Computed values

## RbKZrTe$_{3}$ (rubidium potassium zirconium telluride) (No. 12)
r²SCAN+rVV10 with independent particles and HSE06's gap, where absorption reaches 1 per μm results
remark: by direct transitions alone, 0.24 eV above the indirect gap
optical absorption edge taken at α = 1 μm⁻¹: 2.01 eV

## YCuO$_{3}$ (yttrium copper oxide) (No. 62)
r²SCAN+U with independent particles and r²SCAN+U's gap, where absorption reaches 1 per μm results
remark: by direct transitions alone, 0.16 eV above the indirect gap
optical absorption edge taken at α = 1 μm⁻¹: 1.22 eV